Calculated properties

formula, system, method, remark, total energy difference with respect to the polar Pca2_1 polymorph [meV per formula unit]
antipolar orthorhombic (Pbca) Hf0.5Zr0.5O2 with Se on 1.56% of the anion sites, "zero pressure, one Hf₁₆Zr₁₆O₆₃Se SQS", HSE06 on r²SCAN+rVV10 geometries, not checked against measurements, -9.9
tetragonal P42/nmc ZrO₂ with V substituting 3.12% of the cation sites and N substituting 1.56% of the anion sites, "zero pressure, one Zr₃₁VO₆₃N SQS", r2SCAN meta-GGA, the same calculation in r2SCAN+rVV10 missed its lab check, 18.5
ZrO₂ in the tetragonal P42/nmc phase with 12.5% scandium and 6.25% tungsten substitution on the cation sublattice, "zero pressure, one Zr₂₆Sc₄W₂O₆₄ SQS", DFT (PBEsol), the same calculation in r2SCAN+rVV10 missed its lab check, -0.7
"Si-substituted Hf₀.₂₅Zr₀.₇₅O₂ (monoclinic, P21/c) with a Si cation fraction of 6.25%", "zero pressure, one Zr₂₃Hf₇Si₂O₆₄ SQS", r2SCAN meta-GGA, not checked against measurements; a more distorted form of the stress-free polar phase is lower, -51.0
antipolar orthorhombic (Pbca) ZrO2 with Al on 3.12% of the cation sites and Cl on 1.56% of the anion sites, "stress-free, one quasi-random Zr31AlO63Cl cell", HSE06 on r²SCAN+rVV10 geometries, not checked against measurements, 7.4
"Hf₀.₅Zr₀.₅O₂ in the tetragonal P42/nmc structure with Tm replacing 6.25% of the cations, charge-balanced by vacancies on 1.56% of the O sites", "zero pressure, one Hf₁₅Zr₁₅Tm₂O₆₃ SQS", r2SCAN meta-GGA, the same calculation in r2SCAN+rVV10 missed its lab check, 26.3
antipolar orthorhombic (Pbca) HfO2 with Ca on 3.12% of the cation sites and Ta on 6.25% of the cation sites, "stress-free, one quasi-random Hf29Ta2CaO64 cell", DFT-LDA, not checked against measurements, -18.7
antipolar orthorhombic Hf₀.₅Zr₀.₅O₂ (Pbca) with 12.5% of the cations replaced by Y and 6.25% of the anions by F, "zero pressure, one Hf₁₄Zr₁₄Y₄O₆₀F₄ SQS", DFT-LDA, not checked against measurements, -11.9